Simulation summary

Crystal & System & Functional & Remark & Result \\
\hline
interstitial O in amorphous In-Ga-Zn oxide (In:Ga:Zn = 2:1:3) & at a site where it rests at charge 0 as a peroxide ion, with O bonded to Zn at 1.95 Å, Zn at 2.13 Å, In at 2.24 Å, and O bonded to Zn at 2.02 Å, Ga at 2.16 Å, Zn at 2.47 Å & r²SCAN & a learned potential made the glass; not checked against measurements, and a related check on crystals missed; the RPA puts such levels lower in energy; one site in one model; includes a lasting rearrangement of the glass & transition level below conduction band (0/-2) 0.45 eV \\
Cl on O's site in amorphous Ga-Zn oxide (Ga:Zn = 1:2) & at an O site originally bonded to Ga at 1.89 Å, Zn at 1.96 Å, Zn at 2.01 Å, Zn at 2.02 Å & DD-PBE0 & a learned potential made the glass; not checked against measurements; one site in one model; the ion has left its site, so it's more like an interstitial near a neutral vacancy; includes a lasting rearrangement of the glass & transition level below conduction band (+1/-1) 0.06 eV \\